Calculated properties

According to DFT (r2SCAN), Ni2CaP2O8 (space group R-3) has a lattice constant a of 4.742 Å and a lattice constant c of 21.22 Å. At the DFT (r2SCAN) level, a neutral S vacancy in CoSO4 (space group Pnma) (48-atom cell) (remark: not the ground state) shows a mean outward shift of the defect site's first shell of neighbours of -0.002 Å and a largest shift of a host atom of 0.678 Å. At the DFT (r2SCAN) level, the (100) facet of Hg4CdSe4Te (space group I-4m2) (d_slab = 6.6 Å) shows an electron affinity of 4.52 eV. At the DFT (LDA) level, a neutral Se(i) center in Ni3GeSe4 (space group I-42m) (32-site supercell) (remark: doubtful: the cells may differ in a second way, such as a distortion that only some of them made, so their differences needn't come from the stated change) shows a density of states within about 0.4 eV of the Fermi level of 0.621 states/eV per atom. At the DFT (PBEsol) level, the (100) surface of CoAg3Cu2 (space group C2/m) (16.4 Å film) shows a net magnetic moment of 0.26 μB per atom. According to hybrid DFT (HSE06), the (100) surface of Ni5Ga2Si (space group I4/mmm) (3.6 Å film) (remark: doubtful) has a density of states within about 0.2 eV of the Fermi level of 0.405 states/eV per atom. At the SOGGA11 level, a Ga(Si) center (next to 5 Ni, 2 Pd and 2 Pt) in Ni5Pd2PtSi4 (space group Pm) (substituted fraction x = 1/8) shows a density of states within about 0.4 eV of the Fermi level of 0.309 states/eV per atom. According to DFT (r2SCAN), a neutral N(i) center in Ga12TiY3 (space group P4/mmm) (32-atom supercell, referenced to the pure elements) has a formation energy of 0.53 eV.